Relaxed structures from a DFT study of NO adsorbed on Si0.5Ge0.5(100)-(2×1), with one Cl on each dimer atom

They can include metastable forms and reference structures, such as a clean host or a free molecule. Learned potentials proposed many of the starting structures, and made any amorphous part.

A slab (Cl8Ge28H16NOSi28, net moment 1 μB), relaxed in r2SCAN+rVV10 with the first 32 atoms held:
82
Lattice="11.0667 0 0 0 11.0667 0 0 0 28" pbc="T T F"
H 3.596 0.844 5.008
H 9.13 0.837 5.006
H 4.705 1.918 5.013
H 10.255 1.961 5.027
H 0.814 3.579 5.035
H 6.37 3.603 5.013
H 1.926 4.693 5.019
H 7.489 4.716 5.039
H 9.122 6.337 5.039
H 3.593 6.367 5
H 4.722 7.495 5.027
H 10.248 7.492 5.04
H 0.82 9.111 5.042
H 6.348 9.117 5.04
H 1.931 10.231 5.012
H 7.464 10.232 5.009
Ge 2.767 0 5.954
Ge 8.3 0 5.954
Si 0 2.767 5.954
Ge 5.533 2.767 5.954
Ge 2.767 5.533 5.954
Si 8.3 5.533 5.954
Si 0 8.3 5.954
Si 5.533 8.3 5.954
Si 1.383 1.383 7.337
Ge 6.917 1.383 7.337
Si 4.15 4.15 7.337
Ge 9.683 4.15 7.337
Si 1.383 6.917 7.337
Si 6.917 6.917 7.337
Ge 4.15 9.683 7.337
Ge 9.683 9.683 7.337
Si 2.726 2.804 8.669
Si 0.05 5.513 8.695
Ge 5.538 5.53 8.717
Ge 2.754 8.278 8.735
Si 8.258 8.304 8.681
Si 5.545 11.05 8.71
Ge 11.066 0.045 8.755
Ge 8.33 2.743 8.781
Ge 4.117 1.386 9.992
Ge 9.663 6.898 9.979
Si 1.366 4.125 10.122
Si 6.935 4.162 10.066
Si 1.398 9.701 10.052
Si 9.714 1.401 10.217
Ge 4.164 6.918 10.208
Ge 6.904 9.669 10.156
Ge 5.537 2.776 11.384
Si 8.287 5.543 11.365
Ge 11.054 8.321 11.358
Si 2.764 11.054 11.366
Ge 8.334 0 11.618
Si 0.034 2.766 11.567
Ge 2.732 5.486 11.595
Si 5.538 8.306 11.623
Si 1.436 1.292 12.82
Si 6.976 6.847 12.832
Si 4.097 9.765 12.831
Ge 6.833 1.42 12.947
Ge 9.648 4.229 12.859
Ge 1.295 6.963 12.909
Si 9.772 9.627 12.888
Ge 4.217 4.096 12.957
Si 5.017 0.421 14.13
Ge 3.268 2.167 14.124
Si 6.033 5.121 14.129
Si 10.551 6.036 14.138
Ge 8.817 7.778 14.082
Ge 2.244 8.878 14.085
Si 0.478 10.604 14.071
Ge 7.759 3.339 14.151
Cl 11.042 0.046 15.99
Cl 5.529 5.831 15.982
Cl 5.522 10.839 16.001
Cl 2.603 2.662 16.129
Cl 11.022 5.552 16.069
Cl 8.301 8.31 16.115
Cl 2.72 8.4 16.141
Cl 8.397 2.847 16.163
N 5.49 2.796 17.239
O 5.458 3.436 18.186

A slab (Cl8Ge28H16NOSi28, net moment 1 μB), relaxed in r2SCAN+rVV10 with the first 32 atoms held:
82
Lattice="11.0667 0 0 0 11.0667 0 0 0 28" pbc="T T F"
H 3.596 0.844 5.008
H 9.13 0.837 5.006
H 4.705 1.918 5.013
H 10.255 1.961 5.027
H 0.814 3.579 5.035
H 6.37 3.603 5.013
H 1.926 4.693 5.019
H 7.489 4.716 5.039
H 9.122 6.337 5.039
H 3.593 6.367 5
H 4.722 7.495 5.027
H 10.248 7.492 5.04
H 0.82 9.111 5.042
H 6.348 9.117 5.04
H 1.931 10.231 5.012
H 7.464 10.232 5.009
Ge 2.767 0 5.954
Ge 8.3 0 5.954
Si 0 2.767 5.954
Ge 5.533 2.767 5.954
Ge 2.767 5.533 5.954
Si 8.3 5.533 5.954
Si 0 8.3 5.954
Si 5.533 8.3 5.954
Si 1.383 1.383 7.337
Ge 6.917 1.383 7.337
Si 4.15 4.15 7.337
Ge 9.683 4.15 7.337
Si 1.383 6.917 7.337
Si 6.917 6.917 7.337
Ge 4.15 9.683 7.337
Ge 9.683 9.683 7.337
Si 2.725 2.806 8.667
Si 0.046 5.515 8.697
Ge 5.535 5.534 8.716
Ge 2.752 8.28 8.737
Si 8.259 8.301 8.683
Si 5.548 11.047 8.708
Ge 0.002 0.042 8.757
Ge 8.332 2.742 8.779
Ge 4.115 1.383 9.982
Ge 9.661 6.899 9.99
Si 1.366 4.129 10.12
Si 6.935 4.163 10.056
Si 1.399 9.7 10.063
Si 9.715 1.397 10.215
Ge 4.163 6.923 10.21
Ge 6.904 9.664 10.158
Ge 5.537 2.774 11.363
Si 8.276 5.54 11.368
Ge 11.054 8.321 11.376
Si 2.773 11.057 11.37
Si 0.034 2.766 11.559
Ge 2.727 5.495 11.592
Si 5.538 8.307 11.632
Ge 8.339 11.056 11.616
Si 1.438 1.298 12.813
Ge 9.649 4.228 12.849
Si 6.973 6.846 12.847
Si 4.101 9.77 12.846
Ge 6.833 1.416 12.921
Ge 4.219 4.098 12.927
Ge 1.297 6.966 12.932
Si 9.772 9.626 12.908
Si 5.016 0.449 14.122
Ge 3.271 2.183 14.107
Ge 7.76 3.325 14.126
Si 6.037 5.093 14.118
Si 10.553 6.017 14.149
Ge 8.817 7.77 14.101
Ge 2.245 8.891 14.103
Si 0.476 10.626 14.08
Cl 11.028 0.18 15.96
Cl 11.03 5.407 16.041
Cl 5.547 5.613 16.036
Cl 5.504 11.017 16.045
Cl 2.739 2.684 16.142
Cl 8.185 8.31 16.104
Cl 2.822 8.411 16.136
Cl 8.252 2.847 16.176
N 11.011 8.373 17.601
O 0.009 7.63 18.469

A slab (Cl8Ge28H16NOSi28, net moment 1 μB), relaxed in r2SCAN+rVV10 with the first 32 atoms held:
82
Lattice="11.0667 0 0 0 11.0667 0 0 0 28" pbc="T T F"
H 3.596 0.844 5.008
H 9.13 0.837 5.006
H 4.705 1.918 5.013
H 10.255 1.961 5.027
H 0.814 3.579 5.035
H 6.37 3.603 5.013
H 1.926 4.693 5.019
H 7.489 4.716 5.039
H 9.122 6.337 5.039
H 3.593 6.367 5
H 4.722 7.495 5.027
H 10.248 7.492 5.04
H 0.82 9.111 5.042
H 6.348 9.117 5.04
H 1.931 10.231 5.012
H 7.464 10.232 5.009
Ge 2.767 0 5.954
Ge 8.3 0 5.954
Si 0 2.767 5.954
Ge 5.533 2.767 5.954
Ge 2.767 5.533 5.954
Si 8.3 5.533 5.954
Si 0 8.3 5.954
Si 5.533 8.3 5.954
Si 1.383 1.383 7.337
Ge 6.917 1.383 7.337
Si 4.15 4.15 7.337
Ge 9.683 4.15 7.337
Si 1.383 6.917 7.337
Si 6.917 6.917 7.337
Ge 4.15 9.683 7.337
Ge 9.683 9.683 7.337
Si 2.724 2.805 8.667
Si 0.046 5.514 8.697
Ge 5.537 5.533 8.717
Ge 2.753 8.28 8.735
Si 8.258 8.301 8.682
Si 5.546 11.047 8.709
Ge 0.001 0.044 8.756
Ge 8.331 2.743 8.78
Ge 4.113 1.381 9.984
Ge 9.659 6.896 9.988
Si 1.364 4.126 10.12
Si 6.938 4.164 10.062
Si 1.4 9.703 10.057
Si 9.714 1.4 10.216
Ge 4.165 6.923 10.208
Ge 6.905 9.665 10.157
Ge 5.537 2.772 11.363
Si 8.28 5.54 11.378
Ge 11.053 8.323 11.362
Si 2.769 11.056 11.374
Si 0.033 2.767 11.566
Ge 2.728 5.492 11.586
Si 5.539 8.306 11.631
Ge 8.338 11.06 11.614
Si 1.433 1.296 12.823
Si 4.104 9.768 12.845
Ge 6.832 1.417 12.924
Ge 4.218 4.096 12.925
Ge 9.652 4.229 12.868
Si 6.971 6.847 12.852
Ge 1.295 6.965 12.911
Si 9.773 9.626 12.894
Si 5.014 0.446 14.124
Ge 3.269 2.182 14.109
Ge 7.756 3.327 14.136
Si 6.029 5.096 14.121
Si 10.558 6.033 14.149
Ge 8.818 7.777 14.094
Ge 2.248 8.879 14.09
Si 0.481 10.607 14.077
Cl 11.055 0.068 15.994
Cl 5.498 5.637 16.022
Cl 5.494 11.002 16.046
Cl 2.724 2.683 16.14
Cl 11.064 5.526 16.061
Cl 2.751 8.398 16.138
Cl 8.26 8.353 16.106
Cl 8.266 2.804 16.174
N 8.294 5.547 18.029
O 7.423 5.698 18.757

A slab (Cl8Ge28H16NOSi28, net moment 1 μB), relaxed in r2SCAN+rVV10 with the first 32 atoms held:
82
Lattice="11.0667 0 0 0 11.0667 0 0 0 28" pbc="T T F"
H 3.596 0.844 5.008
H 9.13 0.837 5.006
H 4.705 1.918 5.013
H 10.255 1.961 5.027
H 0.814 3.579 5.035
H 6.37 3.603 5.013
H 1.926 4.693 5.019
H 7.489 4.716 5.039
H 9.122 6.337 5.039
H 3.593 6.367 5
H 4.722 7.495 5.027
H 10.248 7.492 5.04
H 0.82 9.111 5.042
H 6.348 9.117 5.04
H 1.931 10.231 5.012
H 7.464 10.232 5.009
Ge 2.767 0 5.954
Ge 8.3 0 5.954
Si 0 2.767 5.954
Ge 5.533 2.767 5.954
Ge 2.767 5.533 5.954
Si 8.3 5.533 5.954
Si 0 8.3 5.954
Si 5.533 8.3 5.954
Si 1.383 1.383 7.337
Ge 6.917 1.383 7.337
Si 4.15 4.15 7.337
Ge 9.683 4.15 7.337
Si 1.383 6.917 7.337
Si 6.917 6.917 7.337
Ge 4.15 9.683 7.337
Ge 9.683 9.683 7.337
Si 2.738 2.799 8.668
Si 0.046 5.513 8.692
Ge 5.536 5.533 8.73
Ge 2.748 8.287 8.723
Si 8.256 8.299 8.685
Si 5.549 11.045 8.724
Ge 0.005 0.035 8.75
Ge 8.322 2.756 8.774
Ge 4.128 1.394 10.011
Ge 9.655 6.89 9.985
Si 1.365 4.113 10.098
Si 6.949 4.174 10.085
Si 1.419 9.71 10.06
Si 9.703 1.395 10.176
Ge 4.118 6.915 10.198
Ge 6.895 9.639 10.178
Ge 11.054 8.325 11.339
Ge 5.533 2.822 11.416
Si 8.323 5.524 11.408
Si 2.792 11.053 11.4
Si 0.056 2.72 11.509
Ge 8.317 0.032 11.596
Ge 2.681 5.502 11.597
Si 5.481 8.275 11.634
Si 1.458 1.314 12.826
Ge 9.72 4.139 12.823
Si 6.939 6.825 12.81
Si 9.859 9.738 12.816
Ge 1.238 6.983 12.924
Si 4.114 9.764 12.892
Ge 6.806 1.418 12.955
Ge 4.217 4.178 12.958
Ge 8.54 8.172 13.964
Ge 3.28 2.232 14.114
Ge 2.256 8.859 14.1
Si 0.54 10.623 14.105
Si 4.981 0.479 14.172
Ge 7.911 3.202 14.175
Si 10.726 5.765 14.236
Si 7.044 5.402 14.711
N 9.432 6.769 14.817
O 8.431 5.966 15.507
Cl 7.484 9.144 15.571
Cl 0.603 4.898 15.813
Cl 0.021 11.017 16.038
Cl 8.618 2.462 16.084
Cl 5.581 5.44 16.124
Cl 2.769 8.335 16.133
Cl 5.251 0.206 16.177
Cl 2.769 2.505 16.194

A slab (Cl8Ge28H16NOSi28, net moment 1 μB), relaxed in r2SCAN+rVV10 with the first 32 atoms held:
82
Lattice="11.0667 0 0 0 11.0667 0 0 0 28" pbc="T T F"
H 3.596 0.844 5.008
H 9.13 0.837 5.006
H 4.705 1.918 5.013
H 10.255 1.961 5.027
H 0.814 3.579 5.035
H 6.37 3.603 5.013
H 1.926 4.693 5.019
H 7.489 4.716 5.039
H 9.122 6.337 5.039
H 3.593 6.367 5
H 4.722 7.495 5.027
H 10.248 7.492 5.04
H 0.82 9.111 5.042
H 6.348 9.117 5.04
H 1.931 10.231 5.012
H 7.464 10.232 5.009
Ge 2.767 0 5.954
Ge 8.3 0 5.954
Si 0 2.767 5.954
Ge 5.533 2.767 5.954
Ge 2.767 5.533 5.954
Si 8.3 5.533 5.954
Si 0 8.3 5.954
Si 5.533 8.3 5.954
Si 1.383 1.383 7.337
Ge 6.917 1.383 7.337
Si 4.15 4.15 7.337
Ge 9.683 4.15 7.337
Si 1.383 6.917 7.337
Si 6.917 6.917 7.337
Ge 4.15 9.683 7.337
Ge 9.683 9.683 7.337
Si 2.725 2.804 8.667
Si 0.047 5.514 8.697
Ge 5.537 5.533 8.717
Ge 2.753 8.281 8.735
Si 8.258 8.301 8.682
Si 5.546 11.047 8.709
Ge 0.001 0.044 8.757
Ge 8.331 2.743 8.78
Ge 4.114 1.382 9.986
Ge 9.659 6.897 9.986
Si 1.365 4.125 10.119
Si 6.938 4.163 10.061
Si 1.4 9.702 10.059
Si 9.714 1.4 10.216
Ge 4.164 6.923 10.208
Ge 6.904 9.665 10.156
Ge 5.538 2.773 11.366
Si 8.28 5.541 11.375
Ge 11.053 8.322 11.364
Si 2.769 11.056 11.376
Si 0.034 2.766 11.565
Ge 2.729 5.491 11.587
Si 5.537 8.307 11.63
Ge 8.337 11.06 11.613
Si 1.434 1.296 12.824
Si 6.969 6.846 12.847
Si 4.103 9.768 12.847
Ge 6.832 1.415 12.926
Ge 4.219 4.098 12.928
Ge 9.653 4.228 12.861
Ge 1.294 6.964 12.914
Si 9.773 9.628 12.895
Si 5.013 0.446 14.127
Ge 3.269 2.185 14.11
Ge 7.76 3.325 14.13
Si 6.036 5.094 14.121
Si 10.55 6.035 14.145
Ge 8.814 7.779 14.089
Ge 2.247 8.877 14.091
Si 0.481 10.607 14.078
Cl 11.055 0.069 15.995
Cl 5.547 5.619 16.04
Cl 5.493 10.999 16.048
Cl 2.724 2.706 16.138
Cl 11.021 5.54 16.073
Cl 8.26 8.312 16.111
Cl 2.747 8.381 16.14
Cl 8.272 2.846 16.175
O 2.455 5.282 18.323
N 3.26 6.094 18.376
